Calculated properties

Compound  Space group  Case  Theory  Remark  Result
Sc4RhCo2Zn  R-3m, #166  Ir substitutional on Rh, 1 in every 4 substituted  r2SCAN meta-GGA  -  density of states within about 0.4 eV of the Fermi level 0.579 states/eV per atom; spin polarisation near the Fermi level -2.63 %; net spin moment of the cell 3.812 μB; largest spin moment on one atom 1.374 μB
CaTiF6  Fm-3m  -  SCAN  -  calculated smallest direct gap 5.362 eV
Ti5ZnSb2  I4/mcm, #140  -  r2SCAN+SOC  doubtful: it includes the strain energy of another functional's geometry  formation energy -0.51 eV per atom
Ba2LuWO6(1 1 0) surface  Fm-3m, #225  11.7 Å thick film  N12  doubtful: it includes the strain energy of another functional's geometry  surface energy 1.17 J/m²
SrCaPb4Sn2Te8  I4/mmm, #139  -  r2SCAN meta-GGA  -  volume 34.5 Å³ per atom
Li2CdSiS4  I-4, #82  In substitutional on Si, 1 in every 4 substituted  HSE06 hybrid DFT  doubtful: it includes the strain energy of another functional's geometry  substitution energy 2.74 eV
YCuBC(1 0 0) surface  P4/nmm, #129  8.9 Å thick film  DFT-LDA  -  density of states within about 0.2 eV of the Fermi level 0.355 states/eV per atom
TaRh3  R-3m  (0001) surface, 11.0 Å film  HSE06 hybrid DFT  -  calculated band gap 0.00 eV
LaIrZn  -  thin film exposing the (11-20) face, thickness ~11 Å, Pt replacing the outermost Ir atoms  GGA-PBEsol  -  mean distance to the nearest neighbour 2.658 Å; height between the outermost atoms 9.011 Å; distance from a replaced site to the nearest atom of the rest of the film 2.455 Å
Nb2VMo  Fm-3m, #225  neutral Mo on the vanadium site, cell size N_atoms = 32  OFR2  -  density of states within about 0.4 eV of the Fermi level 1.191 states/eV per atom
KCaAs  P4/nmm  -  HSE06 hybrid DFT  -  formation energy -0.95 eV per atom
Co2Pt3Cu(1 0 1) surface  P4/mmm, #123  10.4 Å thick film  HSE12  -  net magnetic moment 0.93 μB per atom
Pt2In3  -  thin film exposing the (0001) face, ≈11-Å-thick layer  HSE06 hybrid DFT  doubtful  work function 4.01 eV
Ga2BAs2Sb  Imm2, #44  -  PET-MAD-S 1.6 (machine-learned potential)  -  formation energy -0.17 eV per atom
MnFe4PtNi4  P4mm  (110) surface, 3.6 Å film  GGA-PBEsol  -  density of states within about 0.2 eV of the Fermi level 1.030 states/eV per atom; spin polarisation near the Fermi level -51.46 %; largest spin moment on one atom 3.833 μB
Ti2TaMn  P4/mmm  (110) surface, 16.8 Å film  optB88-vdW  doubtful: it includes the strain energy of another functional's geometry  surface energy 2.30 J/m²
Al2TeSe4  I4/m, #87  Cl substitutional on Se, 1 in every 16 substituted  GGA-PBEsol  -  substitution energy 0.18 eV
KCuTe  P-6m2  (11-20) surface, 19.7 Å film  r2SCAN meta-GGA  -  calculated band gap 1.22 eV
Y4Au3Zn  P4/mmm, #123  -  r2SCAN meta-GGA  -  formation energy -0.81 eV per atom
CsScCdBr6  P312  (11-20) surface, 7.0 Å film  PET-MAD-S 1.6 (machine-learned potential)  -  surface energy 0.14 J/m²
beta-GaS  P63/mmc  Ta substituting for Ga, 1 in 16  r2SCAN+D3(BJ)  -  lattice constant a 3.597 Å; lattice constant c 15.52 Å; mean distance from the doped site to its 4 nearest neighbours 2.417 Å; change in volume per atom 1.093 %
Zr2Co2Al(0 1 0) surface  Immm, #71  15.6 Å thick film  HISS  -  calculated band gap 0.00 eV
Ti2WCu4Al  P21/m  (100) surface, 11.6 Å film  GGA-PBEsol  -  density of states within about 0.2 eV of the Fermi level 0.923 states/eV per atom
RaCa2Sb2(10-11) surface  P-3m1, #164  11.9 Å thick film  HISS+SOC  -  calculated band gap 1.97 eV